AlN(10-10), with one NH2 on each top Al and one H on each top N, Al atom (in AlClH2N; bonded to N and Cl, and to 2 N of the surface) of the adsorbed product of the step N-AlMeCl* + NH3 → N-AlCl(NH2)* + CH4 (earlier: AlMe2Cl monomer binds at N-H and loses Me as CH4), coverage 1.08 per nm²
functional: PBEsol ΔSCF on r²SCAN+rVV10 geometries
remark: its lab check passed, but had no case like this; its calibration, in a metal, may not carry over; the product may have lower forms
Al 2p3/2 binding energy (referenced to the vacuum level of the adsorbate-free surface, calibrated to one measured line): 77.90 eV